We ran r²SCAN on Cu2Si2Yb in No. 139 and found that its heat of formation is -0.54 eV atom⁻¹.

When CoMg2Ni3 in No. 194 is calculated with r²SCAN, the heat of formation is -0.12 eV atom⁻¹.